alpha-quartz SiO2 in P3221, C on Si's site next to S on O's site, charge -1, spin 1/2, about C1 symmetry, nucleus: Si with 4 O at 1.61 to 1.63 Å, 2.62 Å from the atom with the most spin
functional: r2SCAN on HSE06 geometries
remark: a lower, rearranged state exists; the isotropic part lacks core polarization
²⁹Si Fermi contact term: -5.46 MHz
²⁹Si anisotropic HFCC A_aniso (A∥ = A_iso + 2A_aniso): -1.65 MHz